formula & space group & case & functional & electron work function [eV] \\
\hline
Sc3SbTe2 & R-3m & (01-18) surface & GGA-PBEsol & 3.54 \\
Ge1 Mo1 Sc1(001) surface & I4/mmm, no. 139 & - & r²SCAN & 2.90 \\
β-Nb$_2$C(10-11) surface & P-31m, no. 162 & - & r²SCAN & 3.09 \\
Cd1 N1 Y3(130) surface & Imma, no. 74 & - & r²SCAN & 2.92 \\
Ir2BeSi & Fm-3m & (110) surface & r²SCAN & 5.33 \\
Cu1 Ga3 Pr2(20-21) surface & P6/mmm, no. 191 & - & r²SCAN & 3.69 \\
Hf4 Li1 N5(310) surface & I4/m, no. 87 & - & r²SCAN & 2.12 \\
Al1 Ni1 Ta4(332) surface & P4/nbm, no. 125 & spin-unpolarized & r²SCAN & 4.26 \\
Pd7 Se2(10-4) surface & P2$_1$/c, no. 14 & - & r²SCAN+rVV10 & 5.05 \\
C4 Nb4 Ti1(310) surface & I4/m, no. 87 & - & r²SCAN & 3.72 \\
Sc3 Se1(201) surface & Pnma, no. 62 & - & r²SCAN & 3.28 \\
B2 Co3 Gd1(11-22) surface & P6/mmm, no. 191 & - & r²SCAN & 3.75 \\
Ca2 Cu2 Ga1(001) surface & Immm, no. 71 & - & r²SCAN & 2.13 \\
Hf1 Pt1 Zn2(110) surface & Cmcm, no. 63 & - & r²SCAN & 3.78 \\
Co2 Fe1(103) surface & I4/mmm, no. 139 & - & r²SCAN & 4.84 \\
B1 Ge1 Ta4(110) surface & P4/mcc, no. 124 & - & r²SCAN & 3.99 \\
Hf1 Ir3 Zr2(112) surface & Immm, no. 71 & - & r²SCAN & 4.18 \\
Fe1 Si1 Tb1(001) surface & P4/nmm, no. 129 & - & r²SCAN+rVV10 & 2.65 \\
Fe5 Si1(10-14) surface & P-3m1, no. 164 & - & r²SCAN & 4.12 \\
B4 V1 Y1(041) surface & Pbam, no. 55 & - & r²SCAN+rVV10 & 3.98 \\
Si4 Y3 Zn4(110) surface & Immm, no. 71 & - & r²SCAN & 4.12 \\
TaMoB & Cmcm & (001) surface & r²SCAN & 3.85 \\
Sn5Te6 & C2/m & (131) surface & r²SCAN+rVV10 & 4.70 \\
TlSnTe2 & P-3m1 & (10-10) surface & r²SCAN+rVV10 & 4.90 \\